{"formula": "Si₀.₅Ge₀.₅(100)-p(2×2) (clean, asymmetric-dimer model)", "case": "Si atom (in Cl5Si2; bonded to 2 Cl and Si, and to Ge of the surface) of reacted Si2Cl6 (split into Cl5Si2 (on Ge) and Cl (on Si)), coverage = 0.82/nm2", "xc": "r2SCAN+rVV10", "remark": "one random arrangement of the alloy; other products may be lower", "smallest bonded Si–Cl distance [angstrom]": 2.05, "maximum bond distance r_max(Si–Cl) [angstrom]": 2.07, "internuclear distance of the silicon-silicon bond [angstrom]": 2.35, "length of the Si-Ge bond to the substrate [angstrom]": 2.36, "z − z(top heavy atom of the adsorbate-free surface) [angstrom]": 1.7}
{"formula": "diamond cubic Si", "sg": "Fd3̄m, #227", "case": "complex formed by an Al substitutional and a Si vacancy, lowest-energy configuration for each charge state", "xc": "HSE", "remark": "energies and stresses disagree on it", "rate of change with pressure of E_T − E_V for the (+1/0) level [meV/GPa]": -56, "pressure coefficient of the depth of the (+1/0) charge transition level below the conduction band edge [meV/GPa]": 39}